{"compound": "tetragonal ZrO₂:La,V (P42/nmc, 6.25% La and 6.25% V relative to all cations)", "system": "σ = 0, single SQS configuration, Zr₂₈La₂V₂O₆₄", "method": "DFT (LDA)", "remark": "the same calculation in r2SCAN+rVV10 missed its lab check", "energy relative to the monoclinic phase [meV per formula unit]": -35.9}
{"compound": "tetragonal ZrO₂:Si,Sn (P42/nmc, 6.25% Si and 6.25% Sn relative to all cations)", "system": "σ = 0, single SQS configuration, Zr₂₈Si₂Sn₂O₆₄", "method": "r2SCAN+rVV10", "remark": "this method missed its lab check; the monoclinic phase is strongly distorted; a more distorted form of the stress-free monoclinic phase is lower", "energy relative to the monoclinic phase [meV per formula unit]": -39.9}
{"compound": "charge-compensated Pr-doped tetragonal ZrO₂ (P42/nmc) with Pr on 18.8% of cation sites and vacancies on 4.69% of O sites", "system": "σ = 0, single SQS configuration, Zr₂₆Pr₆O₆₁", "method": "DFT-r2SCAN", "remark": "the same calculation in r2SCAN+rVV10 missed its lab check; the tetragonal cell is distorted, and is tetragonal only on average; nearer to cubic than to tetragonal", "energy relative to the monoclinic phase [meV per formula unit]": -81.0}